First-principles data

Compound & System & Functional & Remark & Hf 4f7/2 binding energy (referenced to the vacuum level of the adsorbate-free surface, calibrated to one measured line) [eV] \\
\hline
hydroxylated monoclinic HfO2(-111), with 2.3 terminal OH and 2.3 bridging OH per nm² & surface Hf atom (bonded to 6 O, and to O of the adsorbate; 1.6 Å below the adsorbate-free surface's top heavy atom) beside intact adsorbed O3, coverage 0.76 per nm² & r²SCAN ΔSCF on r²SCAN+rVV10 geometries & its lab check passed, but had no case like this; its calibration, in a metal, may not carry over; less sure for a transition metal in a compound & 21.72 \\